Computed values

Within PBEsol, Cu4ScLi (space group F-43m) (remark: without LO-TO splitting) is found to have a highest optical phonon frequency at Γ of 343 cm⁻¹.

Within r2SCAN, HfNi4 (space group I4/m) (on the lattice of TaNi4) (remark: without LO-TO splitting) is found to have a highest optical phonon frequency at Γ of 272 cm⁻¹.

Within PBEsol, ordered Mg0.8Zn0.2Se (space group R3m) (remark: without LO-TO splitting) is found to have a highest optical phonon frequency at Γ of 328 cm⁻¹.

Within LDA, TaMnIrAl (space group F-43m) (-0.75% uniaxial strain along [111]) (remark: without LO-TO splitting) is found to have a highest optical phonon frequency at Γ of 328 cm⁻¹.

TiAl3-type Pd3Ta (ε_biax = +3% in the (001) plane, all other strains zero) was studied in EAM (force field) (remark: without LO-TO splitting), where its highest optical phonon frequency at Γ equals 160 cm⁻¹.

Within LDA, GeSc2Se4 (space group R3m) (remark: without LO-TO splitting) is found to have a highest optical phonon frequency at Γ of 295 cm⁻¹.

Within PBEsol, ordered W0.5Mo0.5O2 (space group Imm2) (remark: without LO-TO splitting) is found to have a highest optical phonon frequency at Γ of 805 cm⁻¹.

Within PBEsol, ZrVCu (space group Imma) (remark: without LO-TO splitting) is found to have a highest optical phonon frequency at Γ of 287 cm⁻¹.